{"formula": "CaNi₄P₃", "sg": "P4/mmm", "xc": "r2SCAN meta-GGA", "nearest neighbours (Ni–P) [Å]": 2.24, "nearest neighbours (Ca–P) [Å]": 2.94}
{"formula": "ordered La₃SnTe₁.₅Se₀.₅", "sg": "C2/m", "xc": "HSE06 hybrid DFT", "computed band gap [eV]": 0.0}
{"formula": "CuRhVS₄", "sg": "Imma", "xc": "r2SCAN meta-GGA", "computed band gap [eV]": 0.0}
{"formula": "marcasite-type NiSe₂", "sg": "Pnnm", "xc": "r2SCAN meta-GGA", "electron density of states mass [m_e]": 2.7, "effective density of conduction states at 300 K [per cm³]": 1.1e+20, "distance to the next conduction band of its spin [eV]": 0.00, "hole mass [m_e]": 0.59, "hole density of states mass [m_e]": 1.4, "effective density of valence states at 300 K [per cm³]": 4.2e+19}
{"formula": "CsNdSnS4", "sg": "P21/m", "xc": "r2SCAN+rVV10", "volume [Å³/atom]": 30}
{"formula": "La₂In₃SnTe₆", "sg": "C2/m", "xc": "r2SCAN+rVV10", "volume [Å³/atom]": 34}
{"formula": "CoRh", "sg": "P4/mmm", "xc": "r2SCAN meta-GGA", "site moments (Co) [μB]": 2.25, "site moments (Rh) [μB]": 0.92}
{"formula": "SbPF6", "sg": "Pm", "xc": "r2SCAN+rVV10", "electrons per atom (filled shells, F 2p)": 5.6, "band centre from the valence band top (filled shells, F 2p) [eV]": -4.16}
{"formula": "AgVF₆", "sg": "P4₂/mcm", "xc": "r2SCAN+SOC", "valence spin splitting [meV]": 0.00, "valence spin splitting coefficient α [eV Å]": 0.00, "conduction spin splitting [meV]": 0.00, "conduction spin splitting coefficient α [eV Å]": 0.00}
{"formula": "BaSr₂Ge₄", "sg": "Immm", "xc": "r2SCAN meta-GGA", "quadrupole coupling size (Sr) [MHz]": 11.8, "highest NQR line (Sr) [MHz]": 1.97}
{"formula": "NbON", "sg": "Fdd2", "xc": "r2SCAN shifted to the HSE06 gap", "refractive index at long wavelengths": 2.97, "electronic permittivity": 8.85, "refractive index at 589 nm": 3.29, "birefringence at long wavelengths": 0.183, "birefringence at 589 nm": 0.338, "onset of direct absorption at 1 per μm [eV]": 2.32}
{"formula": "KNaS2O7", "sg": "P-1", "xc": "r2SCAN meta-GGA", "distance to the next valence band [eV]": 0.00}